First-principles data

* SrRh6Sn3Si [P-6m2]: r2SCAN main component Vzz of the EFG tensor at Sr -1.81 ×10²¹ V/m², (Vxx − Vyy)/Vzz at the Sr site 0.00, absolute value of the nuclear quadrupole coupling constant of strontium 13.4 MHz, highest pure quadrupole resonance frequency of strontium 2.23 MHz, main component Vzz of the EFG tensor at Sn 12.3 ×10²¹ V/m², (Vxx − Vyy)/Vzz at the Sn site 0.53
* tetragonal VCoRh2 [P4/mmm]: r2SCAN main component Vzz of the EFG tensor at V 0.30 ×10²¹ V/m², (Vxx − Vyy)/Vzz at the V site 0.00, absolute value of the nuclear quadrupole coupling constant of vanadium 0.381 MHz, highest pure quadrupole resonance frequency of vanadium 0.082 MHz, main component Vzz of the EFG tensor at Co 0.49 ×10²¹ V/m², (Vxx − Vyy)/Vzz at the Co site 0.00
* orthorhombic Y5ScZn6 [Cmmm]: r2SCAN main component Vzz of the EFG tensor at Sc -0.56 ×10²¹ V/m², (Vxx − Vyy)/Vzz at the Sc site 0.60, absolute value of the nuclear quadrupole coupling constant of scandium 3.01 MHz, highest pure quadrupole resonance frequency of scandium 0.620 MHz
* triclinic AgInCr2O8·2H2O [P-1]: r2SCAN main component Vzz of the EFG tensor at Cr -0.93 ×10²¹ V/m², (Vxx − Vyy)/Vzz at the Cr site 0.70, absolute value of the nuclear quadrupole coupling constant of chromium 3.38 MHz, highest pure quadrupole resonance frequency of chromium 1.82 MHz